Simulation summary

According to r²SCAN+rVV10, LiMg₂GaTe₄ in No. 31 has a crystal density of 4.17 g cm⁻³, an energy relative to the most stable decomposition products of 10 meV atom⁻¹ and a cohesive energy of 3.15 eV/atom. According to r2SCAN, Nd₁₂Al₃Zr₂N₁₂ in No. 164 has a crystal density of 7.14 g cm⁻³ and a total DOS at the Fermi energy of 0.192 per eV per atom. At the r2SCAN level, RuTaO₅ in No. 14 shows a crystal density of 7.57 g cm⁻³, an energy relative to the most stable decomposition products of 28 meV atom⁻¹ and a cohesive energy of 6.10 eV/atom. According to r²SCAN+U+rVV10, metavanadic acid in No. 14 has a crystal density of 3.35 g cm⁻³ and an energy relative to the most stable decomposition products of 24 meV atom⁻¹. According to r2SCAN, AlSi₁₀C₁₂P in No. 143 has a crystal density of 3.22 g cm⁻³, an energy relative to the most stable decomposition products of 43 meV atom⁻¹ and a cohesive energy of 6.31 eV/atom. According to r²SCAN+rVV10, CaBi6S9 in P-31m has a crystal density of 5.99 g cm⁻³, an energy relative to the most stable decomposition products of 118 meV atom⁻¹, a cohesive energy of 3.39 eV/atom and a total DOS at the Fermi energy of 0.33 per eV per atom. At the r2SCAN level, InSnTe₂ in No. 166 shows a crystal density of 6.49 g cm⁻³, an energy relative to the most stable decomposition products of 63 meV atom⁻¹, a cohesive energy of 2.86 eV/atom and a total DOS at the Fermi energy of 0.45 per eV per atom. According to r2SCAN, Ca4Fe6Ni5 in P-62m has a crystal density of 5.13 g cm⁻³, an energy relative to the most stable decomposition products of 175 meV atom⁻¹, a cohesive energy of 3.88 eV/atom and a total DOS at the Fermi energy of 0.98 per eV per atom. According to HSE06, Cs7Zn12InSe16 in Cm has a crystal density of 4.90 g cm⁻³. According to r2SCAN, MgHf₄Nb₆Sn₄C₈ in No. 10 has a crystal density of 8.72 g cm⁻³, a cohesive energy of 6.74 eV/atom and a total DOS at the Fermi energy of 0.211 per eV per atom. At the r²SCAN+rVV10 level, Cs2MgSe2 in Ibam shows a crystal density of 4.07 g cm⁻³, an energy relative to the most stable decomposition products of -33 meV atom⁻¹ and a cohesive energy of 3.25 eV/atom. At the r2SCAN level, Na₂CaMn₂GeV₂O₁₂ in No. 142 shows a crystal density of 4.03 g cm⁻³, an energy relative to the most stable decomposition products of 0 meV atom⁻¹ and a cohesive energy of 5.32 eV/atom. According to r2SCAN, TmNi₂Ge₂ in No. 139 has a crystal density of 9.24 g cm⁻³, an energy relative to the most stable decomposition products of -33 meV atom⁻¹ and a total DOS at the Fermi energy of 0.59 per eV per atom. According to r2SCAN, K2Ca4Si8O21 in P-1 has a crystal density of 2.76 g cm⁻³, an energy relative to the most stable decomposition products of -3 meV atom⁻¹ and a cohesive energy of 6.16 eV/atom. At the r2SCAN level, TiVO₃ in No. 148 shows a crystal density of 4.74 g cm⁻³, an energy relative to the most stable decomposition products of -29 meV atom⁻¹ and a cohesive energy of 6.56 eV/atom. According to r2SCAN, GaAl₄N₅ in No. 82 has a crystal density of 3.88 g cm⁻³, an energy relative to the most stable decomposition products of 20 meV atom⁻¹ and a cohesive energy of 5.53 eV/atom. According to r²SCANh, BeAl₇Ta₁₆O₄₈ in No. 65 has a crystal density of 8.42 g cm⁻³ and an energy relative to the most stable decomposition products of 51 meV atom⁻¹. At the r2SCAN level, Mg₃Ga₁₂As₁₄ in No. 156 shows a crystal density of 4.96 g cm⁻³, an energy relative to the most stable decomposition products of 44 meV atom⁻¹ and a cohesive energy of 3.21 eV/atom. According to r²SCAN+rVV10, 2H-WTe2 in P63/mmc has a crystal density of 9.42 g cm⁻³, an energy relative to the most stable decomposition products of 32 meV atom⁻¹ and a cohesive energy of 4.52 eV/atom. In experiments on WTe2 (orthorhombic, Pmn21), the density is 9.43 g/cm³ (298 K). At the r2SCAN level, K₂₂Ga₆Te₇ in No. 225 shows a crystal density of 2.56 g cm⁻³, an energy relative to the most stable decomposition products of 140 meV atom⁻¹, a cohesive energy of 2.14 eV/atom and a total DOS at the Fermi energy of 0.27 per eV per atom. At the r2SCAN level, Ba₅Nb₂O₉(O₂) in No. 63 shows a crystal density of 5.99 g cm⁻³ and a cohesive energy of 5.98 eV/atom. According to r²SCAN+rVV10, Cs₃SbO₃ in No. 198 has a crystal density of 5.05 g cm⁻³, an energy relative to the most stable decomposition products of -109 meV atom⁻¹ and a cohesive energy of 3.66 eV/atom. According to r2SCAN, IrSn2Sb in Cmce has a crystal density of 10.24 g cm⁻³, an energy relative to the most stable decomposition products of 210 meV atom⁻¹, a cohesive energy of 4.12 eV/atom and a total DOS at the Fermi energy of 0.43 per eV per atom. At the r2SCAN level, Li₃InV₂O₈ in No. 212 shows a crystal density of 4.16 g cm⁻³, an energy relative to the most stable decomposition products of 24 meV atom⁻¹ and a cohesive energy of 5.21 eV/atom. According to r2SCAN, CdV₂O₄(OH)₂ in No. 62 has a crystal density of 4.59 g cm⁻³, an energy relative to the most stable decomposition products of 32 meV atom⁻¹ and a cohesive energy of 4.87 eV/atom. At the r2SCAN level, TlBa₆In₂Ta₃O₁₈ in No. 87 shows a crystal density of 7.96 g cm⁻³ and a cohesive energy of 5.99 eV/atom. At the r2SCAN level, TaAlB₄ in No. 63 (no spin) shows a crystal density of 7.85 g cm⁻³ and a total DOS at the Fermi energy of 0.071 per eV per atom. According to r2SCAN, Ti₆TaC₇ in No. 148 has a crystal density of 6.37 g cm⁻³, an energy relative to the most stable decomposition products of -2 meV atom⁻¹, a cohesive energy of 7.36 eV/atom and a total DOS at the Fermi energy of 0.16 per eV per atom. According to r2SCAN, YCuS₂ in No. 62 has a crystal density of 4.34 g cm⁻³, an energy relative to the most stable decomposition products of -8 meV atom⁻¹ and a cohesive energy of 5.08 eV/atom. According to PBEsol, Sc₂Hf₂TaSi₃ in No. 63 has a crystal density of 8.48 g cm⁻³, an energy relative to the most stable decomposition products of 106 meV atom⁻¹ and a total DOS at the Fermi energy of 0.72 per eV per atom. According to r²SCAN+U, Nd₂MgNiO₆ in No. 14 has a crystal density of 6.95 g cm⁻³. At the r2SCAN level, Sr2LaTaO6 in Pc shows a crystal density of 6.55 g cm⁻³, an energy relative to the most stable decomposition products of 1 meV atom⁻¹ and a cohesive energy of 6.63 eV/atom.